formula; space group; case; theory; result
CaCuBi; P4/nmm; Sn substituting for Bi, 1 in 8; DFT-r2SCAN; "cell length a 4.548 angstrom; lattice parameter c 7.040 angstrom; mean dopant–neighbour distance over the 4 closest atoms 2.641 angstrom; relative variation of the volume per atom -0.417 %"
Ni₃Ge; I4/mmm, no. 139; -; DFT-r2SCAN; "cell length a 3.605 angstrom; lattice parameter c 6.796 angstrom; crystal density 9.354 g/cc; average nearest-neighbour interatomic distance 2.477 angstrom; shortest nearest-neighbor distance 2.477 angstrom"
Cu₄CaP₂; R-3m, no. 166; -; DFT-r2SCAN; "cell length a 3.995 angstrom; lattice parameter c 22.36 angstrom"
BiSnSc₄N₂; P-6m2, no. 187; -; DFT-r2SCAN; "cell length a 3.339 angstrom; lattice parameter c 14.36 angstrom"
In₃RhCa₃Ge₂; -; film, in (10-10) orientation,, around 13 Å in thickness, indices relative to the ordered structure's axes; DFT-PBEsol; "cell length a 4.321 angstrom; cell parameter along the b axis 7.308 angstrom; average nearest-neighbour interatomic distance 2.855 angstrom; thickness between the outermost atoms 11.41 angstrom"
Sn₃Cu₄AgNi₄; Cm, no. 8; Al_Sn defect (next to 2 Ag, 6 Cu and 4 Ni), 1 out of 9; DFT-r2SCAN; "cell length a 13.76 angstrom; cell parameter along the b axis 3.702 angstrom; lattice parameter c 7.749 angstrom; mean dopant–neighbour distance over the 12 closest atoms 2.636 angstrom; relative variation of the volume per atom -1.409 %"
delta-Cr; -; Li_Cr defect (14-fold site), 1 out of 32; DFT-r2SCAN; "cell length a 4.507 angstrom; mean dopant–neighbour distance over the 14 closest atoms 2.617 angstrom; relative variation of the volume per atom -0.091 %"
Ga₃In₄P₃As₄; Cm, no. 8; Ti_In defect (next to 3 As and 1 P), 1 out of 12; DFT-r2SCAN; "cell length a 7.120 angstrom; cell parameter along the b axis 4.114 angstrom; lattice parameter c 23.76 angstrom; relative variation of the volume per atom -0.490 %"
Bi₂Ba₅OSe; P4/mmm, no. 123; Sb_Se defect, 1 out of 4; DFT-r2SCAN; "cell length a 5.198 angstrom; lattice parameter c 12.88 angstrom; mean dopant–neighbour distance over the 2 closest atoms 3.354 angstrom; relative variation of the volume per atom 1.396 %"
spinel Ni₂GeO₄; -; Al_Ni defect, 1 out of 8; DFT-r2SCAN; "cell length a 8.215 angstrom; mean dopant–neighbour distance over the 6 closest atoms 1.933 angstrom; relative variation of the volume per atom -0.295 %"
ordered MnAs₀.₅Sb₀.₅; P-6m2, no. 187; -; DFT-PBEsol; "cell length a 3.732 angstrom; lattice parameter c 5.577 angstrom"
ZnCs₄As₂; R-3m, no. 166; -; DFT-r2SCAN; "cell length a 6.275 angstrom; lattice parameter c 28.29 angstrom"
SrHfIr2Al; I-4m2; -; DFT-r2SCAN; "cell length a 4.269 angstrom; lattice parameter c 11.39 angstrom"
RhBa₂; P-3m1, no. 164; -; DFT-r2SCAN; "cell length a 4.538 angstrom; lattice parameter c 21.61 angstrom; crystal density 4.880 g/cc; average nearest-neighbour interatomic distance 3.054 angstrom; shortest nearest-neighbor distance 3.035 angstrom"
La2Cr2CSi2; I4/mmm; Sb substituting for Si, 10% Sb; DFT-r2SCAN; "cell length a 4.040 angstrom; lattice parameter c 16.30 angstrom; mean dopant–neighbour distance over the 4 closest atoms 2.751 angstrom; relative variation of the volume per atom 0.717 %"
Al₂O₃; Cm, no. 8; -; DFT-r2SCAN; "cell length a 5.510 angstrom; cell parameter along the b axis 9.676 angstrom; lattice parameter c 4.928 angstrom"